r²SCAN shifted to the HSE06 gap gives Cu2HgSiSe2S2 [C2, monoclinic] a zero-frequency electronic refractive index of 2.87, an optical dielectric constant of 8.22, a RI at 589 nm of 3.12, a static electronic birefringence of 0.067, a 589 nm birefringence of 0.137 and a photon energy at which the direct absorption coefficient reaches 1 μm⁻¹ of 1.26 eV.
r2SCAN gives CuPt2Se4 [Fd-3m, cubic] a formation energy from the elements of -0.35 eV per atom.
r2SCAN gives KAgRhF6 [P312, trigonal] a nearest-neighbour Rh–F distance of 1.93 Å, a nearest-neighbour Ag–F distance of 2.40 Å and a nearest-neighbour K–F distance of 2.66 Å.
r2SCAN predicts that Y3Mg3Ir2Ga [P-62m] has a mean atoms-in-molecules (AIM) basin volume for Y of 16.4 Å^3, a mean atoms-in-molecules (AIM) basin volume for Mg of 7.1 Å^3, a mean atoms-in-molecules (AIM) basin volume for Ir of 39.2 Å^3 and a mean atoms-in-molecules (AIM) basin volume for Ga of 40.6 Å^3.
r²SCAN+U+rVV10 predicts that Tl2AgCuBr5 [Cmc21, orthorhombic] has an unsigned on-site spin magnetic moment (Cu, w/ SOC) of 0.17 Bohr magnetons and a net spin magnetic moment including spin–orbit interaction of 0.37 μB per formula unit.
r2SCAN predicts that Ni5Ir [Cmmm] has a plasma frequency ωp of 5.45 eV, a √⟨v_F²⟩ of 3.31 ×10⁵ m/s, a bulk resistivity × electron mean free path of 6.97 ×10⁻¹⁶ Ω m², an ωp,min of 4.99 eV, an ωp,max of 5.88 eV and a product of bulk resistivity and mean free path (ρ0λ) along the optimal axis of 6.21 ×10⁻¹⁶ Ω m².
r2SCAN predicts that Na2Si2S5 [Cmcm, orthorhombic] has a mean atoms-in-molecules (AIM) basin volume for Na of 10.8 Å^3, a mean atoms-in-molecules (AIM) basin volume for Si of 5.6 Å^3 and a mean atoms-in-molecules (AIM) basin volume for S of 35.6 Å^3.
r²SCAN+rVV10 predicts that Ca2LaZn2Si2 [R-3m, rhombohedral] has a number of 5d electrons per lanthanum atom in filled states of 2.4, a normalized first moment of the occupied La 5d projected density of states about EF of -2.26 eV, a number of 4f electrons per lanthanum atom in filled states of 0.1, a normalized first moment of the occupied La 4f projected density of states about EF of -1.83 eV, a number of 3d electrons per zinc atom in filled states of 9.9 and a normalized first moment of the occupied Zn 3d projected density of states about EF of -7.70 eV.